DFT results

At the DFT-r2SCAN level, simple cubic elemental silicon shows a density of states within about 0.2 eV of the Fermi level of 0.395 states/eV per atom, a shear modulus (Hill average) of 29.23 GPa, a Young's modulus (Hill average) of 80.08 GPa, an elastic constant C11 of 186.6 GPa, an elastic constant C12 of 60.36 GPa and an elastic constant C44 of 16.44 GPa. As measured, Si (Fd-3m) has a shear modulus of 66.2 GPa. As measured, Si (phase not stated) has a Young's modulus of 165 GPa (melt-infiltrated phase in composite matrix, nanoindentation).